diamond cubic Si (space group Fd-3m), Au on Si's site next to C on Si's site, charge -1, spin 1, about C3v symmetry, nucleus: Si with 4 Si at 2.36 Å, 6.22 Å from the atom with the most spin, mean of 3 alike by hybrid DFT (HSE06) (remark: the isotropic part lacks core polarization) => smallest-magnitude principal value of the ²⁹Si hyperfine tensor -5.59 MHz, intermediate-magnitude principal value of the ²⁹Si hyperfine tensor -5.73 MHz, largest-magnitude principal component of A(²⁹Si) -9.32 MHz